Calculated properties

1. BN: monolayer hexagonal BN with 2 C and 1 Si added, and 1 B and 1 N removed, structure 4ff41e: our DFT code (PBEsol) energy from the start -2.00 eV
2. Mg(IO3)2 (No. 4): HSE06 calculated least direct gap 5.02 eV
3. Li5TcO6 (No. 12): r2SCAN+rVV10 density 3.80 g/cm³, energy above competing phases -86 meV/atom, cohesive energy 4.67 eV/atom
4. Be-doped GaSe (10^17.5 cm⁻³) grown at 600 °C with an anion share of 1: VASP (PBEsol with hybrid band edges) log10 of the holes per cm³ 13.68, log10 of the compensating charge per cm³ 17.14, log10 of the solubility per cm³ 16.45, supersaturation 0.321 eV
5. boron-doped 4H-SiC with a doping concentration of 10^18 cm⁻³, grown at 2025 °C, an anion share of 1 and a hydrogen pressure of 10^−0.5 bar: our DFT code (r2SCAN) (remark: hydrogen from H2 or its compound with the anion, whichever gives it the lower chemical potential; in holes, at the solubility limit) log10 of the doping limit per cm³ 18.93
6. Li3LaBi2 (P-3m1), (0001) surface: r2SCAN+rVV10 ionization potential 3.30 eV
7. CaLaNi4 (No. 216), interstitial H (H_i): r²SCAN binding energy of one added H atom 0.40 eV, volume that one added H atom takes up 5.3 Å³, change of the cell's net moment with one H atom added 0.00 μB
8. YBi2O4I (P4/mmm): HSE06+D3 calculated least direct gap 3.00 eV, density 8.28 g/cm³, energy above competing phases -79 meV/atom
9. Pd7Au2Bi (C2/m), (311) surface: RPBE adsorption energy of O by RPBE 1.69 eV, adsorption energy of OH by RPBE 0.80 eV, adsorption energy of O less that of OH by RPBE 0.89 eV
10. CrSBr (No. 59): r2SCAN+rVV10 formation energy -1.07 eV per atom
11. Pt2Be (Fm-3m): PBE formation energy -0.50 eV per atom
12. two-thirds H-terminated, one-third Br-terminated Si(111) surface held at −1.5% strain: VASP (PBE) grafting energy -0.245 eV per site, ionisation potential 4.98 eV, electron affinity 4.55 eV
13. AlB2-type ThAl2, (0001) surface: r2SCAN+rVV10 surface energy 1.88 J/m²
14. WC (Fm-3m): r²SCAN net magnetic moment 0.00 μB per atom
15. BaLaCuO4 (No. 107): PBEsol net magnetic moment 0.00 μB per atom
16. WSe2, doped with 10^19.83 cm⁻³ Nb, grown at 900 °C with anion share 0.3 and 10^−3.5 bar of hydrogen, annealed at 425 °C: our DFT code (r2SCAN) (remark: an upper limit) log10 of the compensating charge per cm³ 12
17. Li3Bi (Fm-3m): HSE06+D3 volume 16.5 Å³ per atom
18. ZrCuSi2 (No. 129), (111) surface: r²SCAN (remark: on (111), nearest to Cu and Si) energy of NH3's fragments side by side in r2SCAN -1.46 eV
19. ZrGa2Ge (No. 139): r²SCAN net magnetic moment 0.00 μB per atom
20. Na3TaI2F6 (P-1), (101) surface: r2SCAN+rVV10 (remark: perhaps lowered by a distortion) surface energy 0.25 J/m²
21. MgZn3Se4 on Ga3InAs4 at +0.9% strain, cation first: our DFT code (r2SCAN) (remark: positive if it keeps its carrier in the second material) valence band offset 1.34 eV, conduction band offset 0.206 eV
22. NiAl3 (No. 62): r²SCAN formation energy -0.41 eV per atom [measured: formation enthalpy = -150.62 kJ/mol, or -0.39028 eV/atom (298 K)]
23. AgBiCl6 (No. 5): a fit to the RPA's screening (on r2SCAN's bands) inverse range of the screening 1.17 Å⁻¹
24. Ba2SiSe4 (No. 62), K on the Ba site (K_Ba): r2SCAN+rVV10, against HSE06's band edges dopant acceptor level above the valence-band top 0.59 eV, defect's deepest level, from the nearer band edge 0.59 eV
25. tetragonal GeAs: r2SCAN+rVV10 formation energy 0.06 eV per atom
26. Ba3CaNd8Pd4O20 (No. 30): r²SCAN density 7.26 g/cm³, energy above competing phases 32 meV/atom
27. GaOBr (Pmmn): HSE06 calculated band gap 3.88 eV
28. BaAcAl6 (No. 129), interstitial H (H_i): r²SCAN binding energy of one added H atom 0.72 eV, volume that one added H atom takes up -1.8 Å³, change of the cell's net moment with one H atom added -1.42 μB
29. La2Rh3Ga (No. 166), (01-12) surface: r2SCAN+rVV10 surface energy 1.48 J/m²
30. Mg2Ir (No. 62), (011) surface: RPBE energy of CH4's fragments side by side in RPBE 0.39 eV
31. LaCuBiSb (No. 129): r²SCAN formation energy -0.68 eV per atom
32. zinc-blende CdTe: the study of doping limits (r2SCAN+rVV10, against HSE06's band edges) n-type doping limit below the conduction-band bottom -0.30 eV, p-type doping limit above the valence-band top -0.26 eV